First-principles data

Q: What does r2SCAN give for Li₄PdCdGe₂ (R3m, #160)?
A: The G is 33 GPa and the elastic modulus (E) is 84 GPa.

Task: estimate the r²SCAN+rVV10 result for HfGeTe (P4/nmm, #129).
Answer: total magnetic moment per atom 0.00 μB/atom

Q: What does r²SCAN+rVV10 give for LiMn2Zn2P3 (P3m1)?
A: The computed electronic band gap is 0.21 eV.

Task: estimate the r2SCAN result for NaFe₂O₄ (P2₁/m, #11).
Answer: ρ_calc 3.98 g cm⁻³, E_hull (compound itself excluded from the hull) 71 meV/atom, cohesive energy 4.69 eV atom⁻¹ and DOS at EF 0.07 per eV per atom

Q: What does r²SCAN+rVV10 give for K₂NiOsO₆ (Fm3̄m, #225)?
A: The ρ_calc is 5.98 g cm⁻³, the E_hull (compound itself excluded from the hull) is 15 meV/atom and the cohesive energy is 4.69 eV atom⁻¹.

Q: What does HSEsol give for HfIBr₂ (Amm2, #38)?
A: The computed electronic band gap is 0.80 eV.

Q: What does r2SCAN give for RbSnS2 (R-3m)?
A: The atomic volume is 27.1 A^3/atom.

Q: What does G0W0@r²SCAN give for NaAg3S2 (Fd-3m) (start: r²SCAN)?
A: The smallest direct quasiparticle gap from G0W0 on top of r2SCAN is 2.11 eV and the offset of the smallest direct gap above the band gap in G0W0 starting from r2SCAN is 0.00 eV.

Task: estimate the r2SCAN result for alpha-YSF (P4/nmm, #129).
Answer: r2SCAN electronic dielectric constant 5.34

Q: What does r2SCAN give for Ba2RuH6 (Fm-3m)?
A: The ρ_calc is 4.89 g cm⁻³ and the cohesive energy is 3.38 eV atom⁻¹.

Task: estimate the r2SCAN result for TaFe3 (P3m1).
Answer: ρ_calc 10.98 g cm⁻³, E_hull (compound itself excluded from the hull) 12 meV/atom, cohesive energy 5.54 eV atom⁻¹ and DOS at EF 0.77 per eV per atom

Q: What does HSE06 give for Sr3InGeI5 (P3m1)?
A: The computed direct band gap is 0.85 eV.